{"compound": "YAlN2", "space_group": "P3m1", "method": "PET-OMat-S (machine-learned potential)", "remark": "without LO-TO splitting", "top optical phonon [cm⁻¹]": 690}
{"compound": "Lu4Ag2LiCuS8", "space_group": "Cm", "system": "-0.75% biaxial strain in the (001) plane", "method": "PBEsol", "remark": "doubtful", "mean electron mass [electron masses]": 0.91}
{"compound": "half-Heusler ZnNiSb", "system": "under uniaxial strain of +1.5% in the [111] direction, other dimensions fixed", "method": "PET-MAD-S 1.6 (machine-learned potential)", "energy relative to the unstrained cell [meV/atom]": 1.904, "uniaxial stress, positive in tension [GPa]": 2.384}
{"compound": "Nb3VO8", "space_group": "Cmmm", "method": "LDA", "density of states within about 0.4 eV of the Fermi level [states/eV per atom]": 0.518, "spin polarisation near the Fermi level [%]": 20.25, "largest spin moment on one atom [μB]": 1.480}